Crystal & Symmetry & Theory & Average distance from the Ba site to its 17 nearest neighbors [Å] \\
\hline
Ba2CdAuZn4 & Pm & DFT-r2SCAN & 3.554 \\